{"formula": "Zr2TiCu", "sg": "P4/mmm", "xc": "HSE06 hybrid DFT", "frequency of the lowest Γ-point optical mode (negative values denote imaginary frequencies) [cm⁻¹]": 120.9}
{"formula": "NbMo2", "sg": "Cmcm", "case": "at a pressure of 2 GPa", "xc": "r2SCAN meta-GGA", "frequency of the lowest Γ-point optical mode (negative values denote imaginary frequencies) [cm⁻¹]": 142.0}
{"formula": "NbAsP", "sg": "C2/m", "xc": "N12", "frequency of the lowest Γ-point optical mode (negative values denote imaginary frequencies) [cm⁻¹]": 147.2}
{"formula": "Mn2SnSe4", "sg": "Cmmm", "xc": "r2SCAN meta-GGA", "frequency of the lowest Γ-point optical mode (negative values denote imaginary frequencies) [cm⁻¹]": 64.86}
{"formula": "hexagonal diamond Si", "case": "(11-20) biaxial strain, ε = -1%", "xc": "r2SCAN meta-GGA", "frequency of the lowest Γ-point optical mode (negative values denote imaginary frequencies) [cm⁻¹]": 102.9}
{"formula": "InGa4BP6", "sg": "P3m1", "xc": "DFT (PBEsol)", "frequency of the lowest Γ-point optical mode (negative values denote imaginary frequencies) [cm⁻¹]": 43.72, "directionally averaged lattice thermal conductivity κL at room temperature [W/(m K)]": 9.840, "lattice thermal conductivity perpendicular to the c axis at room temperature [W/(m K)]": 10.86, "average lattice thermal conductivity of the isotopically pure crystal at room temperature [W/(m K)]": 10.06}
{"formula": "In7AlP8", "sg": "R3m", "xc": "DFT (PBEsol)", "frequency of the lowest Γ-point optical mode (negative values denote imaginary frequencies) [cm⁻¹]": 27.88}
{"formula": "SrMg2TeO6", "sg": "R-3", "xc": "MACE-MPA-0+D3(BJ) (machine-learned potential)", "frequency of the lowest Γ-point optical mode (negative values denote imaginary frequencies) [cm⁻¹]": 106.3}
{"formula": "CaTaNO2", "sg": "P4mm", "xc": "DFT (PBEsol)", "frequency of the lowest Γ-point optical mode (negative values denote imaginary frequencies) [cm⁻¹]": 116.4, "average ε∞": 5.516, "n∞ (orientational average)": 2.349}
{"formula": "CsK4Cl5", "sg": "Immm", "xc": "DFT (PBEsol)", "frequency of the lowest Γ-point optical mode (negative values denote imaginary frequencies) [cm⁻¹]": 39.54, "average ε∞": 2.415, "n∞ (orientational average)": 1.554}
{"formula": "Sc2GeSe4", "sg": "C2/m", "xc": "r2SCAN meta-GGA", "frequency of the lowest Γ-point optical mode (negative values denote imaginary frequencies) [cm⁻¹]": 38.09}
{"formula": "Ge2Sn4Se5Te", "sg": "P3m1", "xc": "N12", "frequency of the lowest Γ-point optical mode (negative values denote imaginary frequencies) [cm⁻¹]": 28.08}
{"formula": "WRu3Si4", "sg": "R3", "case": "[11-20], [1-100] shear strain component = +2.25%", "xc": "DFT (PBEsol)", "frequency of the lowest Γ-point optical mode (negative values denote imaginary frequencies) [cm⁻¹]": 136.4}
{"formula": "AcAg2BS4", "sg": "I222", "xc": "PET-OMat-S (machine-learned potential)", "frequency of the lowest Γ-point optical mode (negative values denote imaginary frequencies) [cm⁻¹]": 17.98}
{"formula": "Mg2HfZr7Zn2", "sg": "I4mm", "xc": "DFT (PBEsol)", "frequency of the lowest Γ-point optical mode (negative values denote imaginary frequencies) [cm⁻¹]": 72.39}
{"formula": "InB4NAs4", "sg": "R3m", "xc": "DFT (PBEsol)", "frequency of the lowest Γ-point optical mode (negative values denote imaginary frequencies) [cm⁻¹]": 63.64}
{"formula": "K2Na2OSe", "sg": "P4mm", "xc": "DFT (PBEsol)", "frequency of the lowest Γ-point optical mode (negative values denote imaginary frequencies) [cm⁻¹]": -41.07, "average ε∞": 3.804, "n∞ (orientational average)": 1.950, "double refraction (ne − no)": -0.001}
{"formula": "Cu3Au-type MnNi3", "case": "-2% axial strain in the [001] direction", "xc": "DFT (PBEsol)", "frequency of the lowest Γ-point optical mode (negative values denote imaginary frequencies) [cm⁻¹]": 214.8}
{"formula": "HfPdZn4", "sg": "P6/mmm", "xc": "MACE-MPA-0 (machine-learned potential)", "frequency of the lowest Γ-point optical mode (negative values denote imaginary frequencies) [cm⁻¹]": 65.12}
{"formula": "NiPtAg2O4", "sg": "P2/m", "case": "+1.5% uniaxial strain along [010]", "xc": "r2SCAN meta-GGA", "frequency of the lowest Γ-point optical mode (negative values denote imaginary frequencies) [cm⁻¹]": 14.48}
{"formula": "tetragonal PtS", "case": "(110) biaxial strain, ε = -2.4%", "xc": "DFT (PBEsol)", "frequency of the lowest Γ-point optical mode (negative values denote imaginary frequencies) [cm⁻¹]": 104.5}
{"formula": "Pb2MgSnSe4", "sg": "P2/m", "case": "+0.75% axial strain in the [010] direction", "xc": "DFT (PBEsol)", "frequency of the lowest Γ-point optical mode (negative values denote imaginary frequencies) [cm⁻¹]": 37.72}
{"formula": "HgCd4SSe4", "sg": "R3m", "xc": "Stillinger-Weber (force field)", "frequency of the lowest Γ-point optical mode (negative values denote imaginary frequencies) [cm⁻¹]": 36.13}
{"formula": "Nb3Ga2", "sg": "P4/mbm", "xc": "r2SCAN meta-GGA", "frequency of the lowest Γ-point optical mode (negative values denote imaginary frequencies) [cm⁻¹]": 105.4}